{"formula": "monoclinic C4H16Cl4FeN2", "sg": "P2_1/c, monoclinic", "xc": "rVV10", "net magnetization [μ_B/atom]": 0.15}
{"formula": "hexagonal VFeCo6", "sg": "P-6m2, hexagonal", "xc": "rVV10", "remark": "doubtful", "net magnetization [μ_B/atom]": 1.01}
{"formula": "hexagonal Nb2VMn3", "sg": "P6_3/mmc, hexagonal", "case": "120° spin structure", "xc": "WC", "remark": "doubtful", "net magnetization [μ_B/atom]": 0.00}
{"formula": "orthorhombic GdCoGe3", "sg": "Pmn2_1, orthorhombic", "xc": "PBEsol", "net magnetization [μ_B/atom]": 1.39}
{"formula": "Cu3Sn4GeO8", "sg": "Pm", "case": "at 3 GPa", "xc": "rev-vdW-DF2", "net magnetization [μ_B/atom]": 0.06}
{"formula": "tetragonal MnFe2PdNi2", "sg": "P4mm, tetragonal", "xc": "PBEsol", "net magnetization [μ_B/atom]": 1.77}
{"formula": "monoclinic CdMnS2", "sg": "Cm, monoclinic", "case": "+1% isotropic strain within the (100) plane", "xc": "SCAN", "net magnetization [μ_B/atom]": 0.00}
{"formula": "rhombohedral Fe2Co2Si", "sg": "R-3m, rhombohedral", "case": "using the Fe2Co2Al cell parameters", "xc": "HSE06", "net magnetization [μ_B/atom]": 1.78}
{"formula": "tetragonal Mn4Co3Ni", "sg": "P4/mmm, tetragonal", "xc": "r2SCAN", "net magnetization [μ_B/atom]": 2.14}
{"formula": "cubic MnTaMoIr", "sg": "P-43m, cubic", "xc": "PBEsol", "net magnetization [μ_B/atom]": 0.74}
{"formula": "rhombohedral KRhF6", "sg": "R-3, rhombohedral", "xc": "BEEF-vdW", "net magnetization [μ_B/atom]": 0.25}
{"formula": "monoclinic Co6NiPd", "sg": "Pm, monoclinic", "case": "Pm site ordering, fraction of unlike pairs = 67%", "xc": "r2SCAN", "net magnetization [μ_B/atom]": 1.50}
{"formula": "VSnSe3Te", "sg": "C2/m", "case": "on the lattice of VPtSe3Te", "xc": "SOGGA", "net magnetization [μ_B/atom]": 0.14}
{"formula": "orthorhombic MnPb4", "sg": "Fmmm, orthorhombic", "case": "using the MnSn4 cell parameters", "xc": "r2SCAN", "net magnetization [μ_B/atom]": 0.00}
{"formula": "orthorhombic Mn2IrCo2PtAl2", "sg": "Imma, orthorhombic", "xc": "r2SCAN", "net magnetization [μ_B/atom]": 1.17}
{"formula": "MnIrBi3", "sg": "Cmmm", "xc": "PBEsol", "net magnetization [μ_B/atom]": 0.74}
{"formula": "rhombohedral Sc4RhCo2Hg", "sg": "R-3m, rhombohedral", "case": "+2.4% biaxial strain in (0001), no Poisson relaxation", "xc": "PBEsol", "net magnetization [μ_B/atom]": 0.08}
{"formula": "tetragonal Fe4Co3Pt", "sg": "I4/mmm, tetragonal", "xc": "BEEF-vdW", "net magnetization [μ_B/atom]": 2.05}
{"formula": "Fe2Ni", "sg": "Immm", "case": "+2% biaxial strain in the (010) plane", "xc": "PBEsol", "net magnetization [μ_B/atom]": 1.96}
{"formula": "tetragonal Hf5MoCo4", "sg": "P4/mmm, tetragonal", "case": "applied [100]–[001] shear of +4.5%", "xc": "r2SCAN", "net magnetization [μ_B/atom]": 0.34}
{"formula": "orthorhombic IrCr2SbO8", "sg": "Cmmm, orthorhombic", "case": "uniaxial strain ∥ [001]: +1.5%", "xc": "HSE06", "remark": "doubtful", "net magnetization [μ_B/atom]": 0.33}
{"formula": "orthorhombic Ti2Fe7", "sg": "Fmmm, orthorhombic", "xc": "LDA", "net magnetization [μ_B/atom]": 1.07}
{"formula": "cubic CrMn2Pt", "sg": "Fm-3m, cubic", "xc": "PBEsol", "remark": "doubtful", "net magnetization [μ_B/atom]": 1.39}
{"formula": "monoclinic PtPdCo6Si4", "sg": "Pm, monoclinic", "xc": "r2SCAN+rVV10", "net magnetization [μ_B/atom]": 0.40}
{"formula": "hexagonal AmBr3", "sg": "P6_3/m, hexagonal", "xc": "PBEsol", "net magnetization [μ_B/atom]": 1.50}
{"formula": "tetragonal Co3Ni2Si5", "sg": "P4/mmm, tetragonal", "xc": "mBEEF", "net magnetization [μ_B/atom]": 0.25}
{"formula": "tetragonal CoNi2Ge", "sg": "P4/mmm, tetragonal", "xc": "MS-B86bl", "net magnetization [μ_B/atom]": 0.29}
{"formula": "CuCoP2O7", "sg": "C2", "case": "at 8 GPa", "xc": "LDA+U", "remark": "doubtful", "net magnetization [μ_B/atom]": 0.36}
{"formula": "cubic CoSn", "sg": "Pm-3m, cubic", "case": "using the CoAl cell parameters", "xc": "r2SCAN", "remark": "doubtful", "net magnetization [μ_B/atom]": 0.15}
{"formula": "hexagonal MoCo7", "sg": "P-6m2, hexagonal", "xc": "AM05", "net magnetization [μ_B/atom]": 0.85}
{"formula": "tetragonal Ce2CuRuSi2", "sg": "P-4m2, tetragonal", "xc": "LDA", "net magnetization [μ_B/atom]": 0.12}
{"formula": "FeHgO", "sg": "C2/m", "case": "spins alternating (010) planes", "xc": "r2SCAN", "net magnetization [μ_B/atom]": 0.00}